Simulation summary

GGA-PBEsol gives a Mn atom occupying a Co lattice site (Mn$_{\mathrm{Co}}$) in B20 cobalt monosilicide [P2$_{1}$3] (remark: not checked against measurements) a formation energy relative to the unstrained crystal at -1.5% hydrostatic volume strain of 37 meV, a formation energy relative to the unstrained crystal at +1.5% hydrostatic volume strain of -37 meV, a change in defect formation energy at -2% biaxial strain in the (001) plane of 64 meV, a change in defect formation energy at +2% biaxial strain in the (001) plane of -57 meV, a formation energy relative to the unstrained crystal at -1% strain under [100] uniaxial stress of 11 meV and a formation energy relative to the unstrained crystal at +1% strain under [100] uniaxial stress of -10 meV.
r²SCAN+rVV10 gives a Cl atom (bonded to 3 Cu of the surface; one of 3 alike) of reacted SbCl3 (split into Sb (on Cu) and 3 × Cl (on Cu)) on pristine copper (111) substrate (θ = 1.14 nm⁻²) (remark: other products may be lower) a smallest r(Cl–Cu) to a substrate atom of 2.33 angstrom, a longest adsorbate–surface Cl–Cu bond of 2.40 angstrom and a height h above the top non-H atom of the adsorbate-free slab of 1.9 angstrom.
LAK on r²SCAN geometries gives an O atom (bonded to 4 In; 3.04 Å from the defect) at an O vacancy holding one H (charge +1; as H on metal; the missing O was bonded to 3 In; nearest metals In at 2.3 Å, In at 2.7 Å, In at 2.8 Å, In at 2.8 Å and In at 3.6 Å) in In$_{2}$O$_{3}$ with an amorphous structure (remark: such values missed their lab check; a learned potential made the glass) a NQCC C_Q for ¹⁷O of -1.25 MHz.
r²SCAN+rVV10 predicts that ZrO$_{2}$ in the polar orthorhombic Pca2_1 structure with Y replacing 6.25% and Ge replacing 3.12% of the cations, charge-balanced by vacancies on 1.56% of the O sites (fully relaxed, one Zr$_{29}$Y$_{2}$GeO$_{63}$ special quasirandom structure (SQS), single-domain, x_1 along the long axis and x_3 along P, with P referenced to fluorite) (remark: functionals disagree widely) has an e33^clamped-ion of 0.59 C m⁻² and an ionic contribution to the piezoelectric coefficient e33 of -1.76 C m⁻².
optB86b-vdW on r²SCAN geometries predicts that Au diffusing by the vacancy mechanism in dimolybdenum nitride (Mo$_{2}$N) [I4$_{1}$/amd] (Mo sublattice, paired with V_Mo, rich limits at the elemental references or the onset of spontaneous vacancy formation, other compounds not considered) (remark: the same calculation in r2SCAN missed its lab check; the host's order may not be its lowest; the perfect host can distort, which makes this less sure; may not be converged with the cell's size; diffusion in real samples may be far faster) has an activation energy of diffusion with equilibrium vacancies, Mo-rich of 2.71 eV and an activation energy of diffusion with equilibrium vacancies, N-rich of 2.46 eV.
GGA-PBEsol predicts that B2 PdCu has a cell parameter a of 2.9617 angstrom. As measured, it has a = 2.99 Å (CsCl type).
HISS predicts that a Co atom occupying a Si lattice site (Co$_{\mathrm{Si}}$) in zincblende Si$_{0.5}$Ge$_{0.5}$ (ordered-alloy cell, N↑ − N↓ equivalent to 2 μB with defect charge -1 and 3 μB with defect charge -2) (remark: the carrier changes its orbital on the way; such barriers missed their lab check, and real ones can be far lower) has a ΔE$_{b}$ for electron capture, q = -1 (classical, from potential energy curves along the configuration coordinate) of 0.50 eV, a Marcus electron-capture barrier, q = -1 of 0.58 eV and a ΔE$_{b}$ for h⁺ capture (Marcus), initial charge state -2 of 0.72 eV.
transition-state theory on r²SCAN+rVV10 gives MoOCl4 adsorbed on α-cristobalite SiO$_{2}$(101) surface with a single-silanol density of 4.9 nm⁻² (slab cell with a surface area of 1.63 nm²) (remark: not checked against measurements) an Arrhenius activation energy of molecular desorption at 250 °C of 0.82 eV, a log10 of the prefactor of molecular desorption in s⁻¹ at 250 °C of 17.4, a log10[k$_{des}$,mol (s⁻¹)] at 150 °C of 7.5, a log10[k$_{des}$,mol (s⁻¹)] at 250 °C of 9.4, a log10[k$_{des}$,mol (s⁻¹)] at 350 °C of 10.7 and a log10[k$_{des}$,mol (s⁻¹)] at 450 °C of 11.6.
PBE0-D3(BJ)//ωB97X-D3(BJ) gives gaseous Ni(C2Me2)(CO)3 (name: (2-butyne)tricarbonylnickel) (remark: not checked against measurements; the double hybrid and the other functionals disagree) a first vertical ionization energy of 7.30 eV and an adiabatic IP of 6.89 eV.
r²SCAN predicts that a P atom occupying a Hf lattice site (P$_{\mathrm{Hf}}$) in monoclinic hafnium(IV) oxide [P2$_{1}$/c] (total magnetic moment 0 μB for q = +1 and 1 μB for q = 0, metastable configuration at q = 0) (remark: one charge is never the lowest (negative U); the host also self-traps holes; such energies were too low in their lab check) has a vertical photoluminescence energy for hole capture at charge 0 of 3.15 eV.
r²SCAN+rVV10 predicts that the band of the antisymmetric deformation of SnH3 bonded to Si (2 modes per cell) at the reacting site after the step SnH4(g) → SnH3* + H* (at the two atoms of one dimer (bare Si and bare Si)) on clean (2 × 1) Si(001) surface (A$_{cell}$ = 2.4 nm²) (remark: not checked against measurements; this method's intensities are noisy on Si and Ge, and weak ones by twofold or more; the product may have lower forms) has an IR intensity per cell with the field normal to the surface of 7.7 km/mol.
RPBE predicts that the Σ83 (119)[1-10] symmetric tilt grain boundary in rock-salt HfN (remark: not checked against measurements; may depend on the cell's size) has a specific grain boundary energy of 1.550 J m⁻².
PBEsol on rescaled r²SCAN geometries predicts that an additional C atom in a-Ti$_{42}$Si$_{8}$N$_{50}$ (in one cell, at the most stable site, with nearby atoms Si 1.88, Ti 2.09, Ti 2.18, Ti 2.23, Ti 2.30, Ti 2.30 Å away, without zero-point energy) (remark: not checked against measurements; a learned potential made the glass) has a solution energy at the most stable site (per atom, from diamond) of -0.25 eV.
optB88-vdW//rev-vdW-DF2 predicts that the (011) surface of Ni2Si [Pnma] (outer planes as cut: Ni2/Si2/Si2/Ni2 at depths of 0.0/0.2/1.1/1.2 Å, axes: 5.0 × 3.7 × 7.0 Å) (remark: not checked against measurements) has a work function of 5.1 eV. When Ni2Si (Pnma) is measured, the work function is 4.94 eV.
RPBE//rev-vdW-DF2 gives SiF$_{3}$CH$_{3}$* → CH$_{3}$* + SiF$_{3}$* on Ni/Si-terminated NiSi(111) (remark: not checked against measurements) a reaction energy at infinite separation of the adsorbed species of -0.78 eV.
rev-vdW-DF2 predicts that the reaction CH2C* → CHC* + H* on Mo(111) (remark: this method missed its lab check) has an activation barrier relative to the adsorbed reactant of 0.30 eV.